ωB97X-D3(BJ) gives gaseous GeBrI3⁺ (doublet, rearranged, cation of: bromotriiodogermane) a Ge-Br distance of 2.227 Å and a shortest Ge-I distance of 2.411 Å.
ωB97X-D3(BJ) gives gaseous GeBrI3⁻ (doublet, anion of: bromotriiodogermane) a Ge-Br distance of 2.382 Å, a shortest Ge-I distance (center to ligand) of 2.652 Å, a longest Ge-I distance (center to ligand) of 2.666 Å, a Br-Ge-I angle of 103 degrees, a smallest I-Ge-I angle of 114 degrees and a largest I-Ge-I angle of 116 degrees.
ωB97X-D3(BJ) predicts that gaseous GeBr2⁻ (doublet, anion of: dibromogermylene) has a Ge-Br distance (center to ligand) of 2.466 Å and a Br-Ge-Br angle of 98 degrees.
ωB97X-D3(BJ) gives gaseous GeBr2 (name: dibromogermylene) a Ge-Br distance (center to ligand) of 2.322 Å and a Br-Ge-Br angle of 100 degrees.
ωB97X-D3(BJ) gives gaseous GeBrI⁻ (doublet, anion of: bromoiodogermylene) a Ge-Br distance of 2.461 Å, a Ge-I distance of 2.658 Å and a Br-Ge-I angle of 98 degrees.